Computed values

compound & system & functional & remark & energy relative to the polar o-phase (Pca2_1) film [meV per formula unit] \\
\hline
tetragonal (P42/nmc) Hf0.5Zr0.5O2 with La on 6.25% of the cation sites and compensating vacancies on 1.56% of the O sites & clamped to the polar phase's (001) plane at -1% biaxial strain, in its own lowest orientation, one quasi-random Hf15Zr15La2O63 cell & HSE06 on r²SCAN+rVV10 geometries & the same calculation in r2SCAN+rVV10 missed its lab check & 20.8 \\